Computed values

| compound | system | method | remark | harm. freq. [cm-1] |
|---|---|---|---|---|
| alpha-cristobalite SiO2 (101) surface carrying 4.9 × 10¹⁴ single silanols/cm² | band of the antisymmetric Hf-N stretch of N bonded to two C and Hf (mixed with the rock of CH3 bonded to N; symmetric N-C stretch of CH3 bonded to N; one mode per cell) at the reacting site after the step Zn-O-H* + Hf(NMe2)4 → Zn-O-Hf(NMe2)3* + HNMe2 (earlier: ZnMe2 binds at O-H and loses Me as CH4, then H2O replaces the grafted group's Me with OH, releasing CH4), 1.6 nm² surface cell | DFT (PBEsol) | such values missed their lab check in r2SCAN+rVV10; the product may have lower forms | 527 |